Computed values

Task: estimate the r²SCAN result for the (103) surface of Ta3PdCu (I4mm) (ending in Ta over Ta, Ta and Pd).
Answer: E_vac − EF 4.2 eV

Task: estimate the r²SCAN result for the (10-10) YPdIn surface (P-62m) (outermost layer In, subsurface Pd).
Answer: E_vac − EF 4.2 eV

Q: What does r²SCAN give for the (31-3) surface of Sc3Au2Ga4 (C2/m) (ending in Sc3Au2Ga4 over Sc3Au2Ga4)?
A: The E_vac − EF is 4.5 eV.

Task: estimate the r²SCAN result for the (112) LaFe2AsN surface (Cmcm) (outermost layer FeAs, subsurface Fe).
Answer: E_vac − EF 3.4 eV

Q: What does r²SCAN give for the (100) surface of CeRh3B (Pm-3m) (ending in Rh2B over CeRh)?
A: The E_vac − EF is 5.3 eV.

Task: estimate the r2SCAN+rVV10 result for the (01-12) Ga7Te10 surface (R32) (outermost layer 2 Te, subsurface 2 Ga).
Answer: E_vac − EF 4.5 eV

Task: estimate the r²SCAN result for the (101) SrNiGe3 surface (I4mm) (outermost layer a half layer of Sr, subsurface Ge and Ge).
Answer: E_vac − EF 2.7 eV

Task: estimate the r²SCAN result for the (001) La2MgCo surface (C2/m) (outermost layer La, subsurface Mg).
Answer: E_vac − EF 2.9 eV